| Crystal | Symmetry | Functional | Bulk modulus [GPa] |
|---|---|---|---|
| YAlSi2O7 | C2 | MACE-MPA-0 (machine-learned potential) | 155 |